Q: What does SevenNet-l3i5+D3(BJ) (machine-learned potential) give for Pt2ZrS6 [C2/m] (remark: without LO-TO splitting)?
A: The highest zone-center phonon frequency is 337 cm⁻¹.